Simulation summary

Calculations on the (100) face of Pd5In2Ge [Pbam, no. 55] (film 8.4 angstroms in thickness) with HSE06 yield a work function Φ of 4.5 eV. Calculations on the (10-11) face of GeSb2Se2Te2 [R-3m, no. 166] (film 3.5 angstroms in thickness) with PBEsol (remark: doubtful) yield a D(E) averaged from about 0.2 eV below to about 0.2 eV above EF of 0.450 states/eV per atom. With MVS, we obtain for the neutral V_As defect (next to 2 Al and 2 In) in InAl3P2As2 [Amm2, no. 38] (supercell size: 32 atoms) a calculated largest gap near EF of 1.093 eV and a calculated HOMO-LUMO energy gap ΔEHL of 0.309 eV. With HISS, we obtain for a neutral Tl vacancy in CaTl2O4 [Cmcm] (42-atom cell) a calculated HOMO-LUMO energy gap ΔEHL of 0.000 eV, a net spin magnetic moment per cell of 3 μ_B and a maximum atom-resolved spin moment of 0.889 μ_B. Calculations on the neutral Cu_i defect in La5YSb6 [C2/m, no. 12] (36-atom host supercell, chemical potentials taken from the elemental phases) with PBEsol yield an E_f of -0.1 eV. With r2SCAN, we obtain for a (001)-oriented slab of FeCo6Ni2 (ca. 10 Å thick, in the ordered crystal's own setting, outermost Co sites occupied by Pd) a work function Φ of 4.7 eV. Calculations on a (10-10)-oriented slab of CsMo3Te3 (thickness ~9 Å, K replacing the outermost Cs atoms) with HSE06 (remark: doubtful: the k-mesh, or the interpolation on it, may be too coarse) yield a work function Φ of 3.3 eV. With r²SCAN+D3(BJ), we obtain for a two-dimensional (2D) nanosheet of Hf2VS4Te2 [C2/m, no. 12] (2L) (remark: doubtful) a D(E) averaged from about 0.2 eV below to about 0.2 eV above EF of 0.276 states/eV per atom.